r2SCAN run on substitutional As on the Si site at the TaSi2(10-10)/Si(001) interface, 1.12×10¹⁴/cm² (remark: an idealized interface; this method failed its lab check) finished: electron Schottky barrier height = 0.43 eV, p-type SBH = 0.35 eV
r²SCAN+rVV10 with HSE06 band edges run on β-W(111) on Sr3SiO5(101) (remark: this method failed a lab check: a barrier's change between two metals on one substrate) finished: electron injection barrier = 1.80 eV, hole injection barrier = 3.81 eV
r2SCAN run on substitutional As on the Si site at the Y3Si5(0001)/Si(111) interface, 1.3×10¹⁴/cm² (remark: a lone dopant may differ; an idealized interface; this method failed its lab check) finished: electron Schottky barrier height = 0.10 eV, p-type SBH = 0.68 eV
r²SCAN+rVV10 with HSE06 band edges run on Cmcm ZrSi2(010) on R-3m MgCN2(01-12) (remark: this method failed a lab check: a barrier's change between two metals on one substrate) finished: electron injection barrier = 1.23 eV, hole injection barrier = 3.80 eV
r²SCAN with hybrid band edges run on a-AlErO3/ML MoTe2 insulator-semiconductor interface (remark: a learned potential made the glass; this method failed its lab check; 4f levels left out) finished: barrier height for electrons going from the semiconductor to the insulator = 2.323 eV, barrier height for holes going from the semiconductor to the insulator = 2.687 eV
r²SCAN with HSE06 band edges run on HfIr3 on Si(001) (remark: this method failed its lab check) finished: electron injection barrier = 0.43 eV, hole injection barrier = 0.69 eV
r²SCAN with HSE06 band edges run on RhSn2 on AlGaN2(000-1) (remark: this method failed its lab check) finished: electron injection barrier = 2.84 eV, hole injection barrier = 1.34 eV
r²SCAN+rVV10 with HSE06 band edges run on TaB2(10-12) on GaSe(0001) [P63/mmc] (remark: this method failed a lab check: a barrier's change between two metals on one substrate) finished: electron injection barrier = 1.06 eV, hole injection barrier = 0.73 eV